Q: What does PBE0-D3(BJ) give for the gas-phase reaction Al(CH3)ClI → AlCl + CH3I?
A: The TS imaginary mode frequency (absolute value) is 892 cm-1, the d(Al–C) at the transition state for the bond being cleaved is 2.618 angstrom, the d(Al–I) at the transition state for the bond being cleaved is 2.734 angstrom and the r(C···I) of the newly forming bond in the transition structure is 2.583 angstrom.

Task: estimate the PBE0-D3(BJ) result for the gas-phase reaction HfCp2(NMe2)2 → HfCp2H(NMe2) + MeN=CH2.
Answer: absolute value of the TS imaginary frequency 156 cm-1, r‡(C···H), breaking 1.877 angstrom, r‡(Hf···N), breaking 2.904 angstrom and RTS(Hf-H) for bond formation 1.856 angstrom

Task: estimate the PBE0-D3(BJ) result for the gas-phase reaction Si(NMe2)3(NEtMe) → SiH(NMe2)3 + MeN=CHMe.
Answer: absolute value of the TS imaginary frequency 543 cm-1, r‡(C···H), breaking 1.925 angstrom, r‡(Si···N), breaking 1.916 angstrom and RTS(Si-H) for bond formation 1.677 angstrom

Task: estimate the ωB97M-V result for the gas-phase reaction Sn(iPr-amd)2 + H2O → Sn(OH)(iPr-amd) + HiPr-amd (iPr-amd: N,N'-diisopropylacetamidinato).
Answer: absolute value of the TS imaginary frequency 402 cm-1, r‡(O···H), breaking 1.123 angstrom, r‡(Sn···N), breaking 3.215 angstrom, RTS(N-H) for bond formation 1.387 angstrom and RTS(Sn-O) for bond formation 2.314 angstrom

Q: What does PBE0-D3(BJ) give for the gas-phase reaction Bi(NMe2)3 → BiH(NMe2)2 + MeN=CH2?
A: The absolute value of the TS imaginary frequency is 142 cm-1, the r‡(C···H), breaking is 1.295 angstrom, the r‡(Bi···N), breaking is 2.872 angstrom and the RTS(Bi-H) for bond formation is 2.122 angstrom.

Task: estimate the PBE0-D3(BJ) result for the gas-phase reaction AlH2I → AlI + H2.
Answer: TS imaginary mode frequency (absolute value) 1326 cm-1, shortest Al-H distance in the transition state (breaking bond) 1.584 Å, longest Al-H distance in the transition state (breaking bond) 1.811 Å and H···H distance in the TS, forming bond 1.414 angstrom

Task: estimate the PBE0-D3(BJ) result for the gas-phase reaction ZnMe(OtBu) → ZnMe(OH) + Me2C=CH2.
Answer: absolute value of the TS imaginary frequency 1866 cm-1, r‡(C···H), breaking 1.389 angstrom, r‡(O···C), breaking 1.889 angstrom and RTS(O-H) for bond formation 1.239 angstrom

Task: estimate the PBE0-D3(BJ) result for the gas-phase reaction RhCp(CO)2 + H2 → RhH(CO)2 + CpH.
Answer: absolute value of the TS imaginary frequency 1138 cm-1, d‡(H···H), breaking bond 1.107 angstrom, r‡(Rh···C), breaking 2.859 angstrom, RTS(C-H) for bond formation 1.425 angstrom and RTS(Rh-H) for bond formation 1.668 angstrom

Task: estimate the PBE0-D3(BJ) result for the gas-phase reaction IrF5 + H2 → IrHF4 + HF.
Answer: absolute value of the TS imaginary frequency 1167 cm-1, d‡(H···H), breaking bond 1.023 angstrom, r‡(Ir···F), breaking 2.012 angstrom, RTS(F-H) for bond formation 1.296 angstrom and RTS(Ir-H) for bond formation 1.729 angstrom

Q: What does PBE0-D3(BJ) give for the gas-phase reaction Te(NEt2)2 → Te(NHEt)(NEt2) + C2H4?
A: The absolute value of the TS imaginary frequency is 1155 cm-1, the r‡(C···H), breaking is 1.677 angstrom, the r‡(N···C), breaking is 1.547 angstrom and the RTS(N-H) for bond formation is 1.155 angstrom.

Task: estimate the PBE0-D3(BJ) result for the gas-phase reaction AlCl2(NEt2) → AlHCl2 + EtN=CHMe.
Answer: absolute value of the TS imaginary frequency 548 cm-1, r‡(C···H), breaking 1.758 angstrom, r‡(Al···N), breaking 1.914 angstrom and RTS(Al-H) for bond formation 1.681 angstrom

Q: What does PBE0-D3(BJ) give for the gas-phase reaction TaHF4 → TaF3 + HF?
A: The absolute value of the TS imaginary frequency is 402 cm-1, the r‡(Ta···H), breaking is 2.024 angstrom, the r‡(Ta···F), breaking is 2.193 angstrom and the RTS(F-H) for bond formation is 1.047 angstrom.